DFT-LDA run on (11-20) trigonal ScKSe2 surface (P-3m1), 13.7 Å film finished: CBM depth below vacuum = 3.20 eV